Simulation summary

Task: estimate the HSE06 hybrid DFT result for TiAlC2 [P4/mmm].
Answer: bulk modulus K 235 GPa

Q: What does PET-MAD-S 1.6 (machine-learned potential) give for CuAgSn [R-3m]?
A: The bulk modulus K is 79 GPa.

Task: estimate the GGA-PBEsol result for Ti2MoNi [P4/mmm].
Answer: bulk modulus K 175 GPa

Q: What does GGA-PBEsol give for YZrPt4Al2 [P-6m2]?
A: The bulk modulus K is 163 GPa.

Q: What does PET-OMAD-S (machine-learned potential) give for InGa2P3 [Imm2]?
A: The bulk modulus K is 73 GPa.

Q: What does GGA-PBEsol give for W2RhCuAl8 [P312]?
A: The bulk modulus K is 149 GPa.

Task: estimate the PET-OMAD-S (machine-learned potential) result for Cs4BaSr3Bi4 [I-42m].
Answer: bulk modulus K 13 GPa

Q: What does r2SCAN meta-GGA give for Sc2C [R-3m]?
A: The bulk modulus K is 87 GPa.

Q: What does GGA-PBEsol give for Ba3Mg3Pd3Zn2Cd [Cm]?
A: The bulk modulus K is 39 GPa.

Q: What does r2SCAN meta-GGA give for Rb2NiBr5 [I4mm]?
A: The bulk modulus K is 13 GPa.

Q: What does PET-MAD-S 1.6 (machine-learned potential) give for Mg3Zn3S4Se2 [P3m1]?
A: The bulk modulus K is 61 GPa.

Task: estimate the GGA-PBEsol result for BaMg2AuZn [I4mm].
Answer: bulk modulus K 43 GPa